Compound; Space group; Case; Functional; Result
YHBrI; P6_3mc; pressurized to 1 GPa; HSE06+D3; "length of lattice vector a 3.872 Å; lattice parameter c 14.55 Å; mass per unit volume 5.216 g/cm^3; mean nearest-neighbour distance 2.610 Å; d_min(I–first shell) 3.060 Å; maximum distance from I to its first-shell neighbors 3.083 Å"
In2Te2BrI; Cm; -; PET-OMat-S+D3(BJ) (machine-learned potential); lowest q = 0 optical phonon frequency ν_opt (minus sign if imaginary) 20.64 cm⁻¹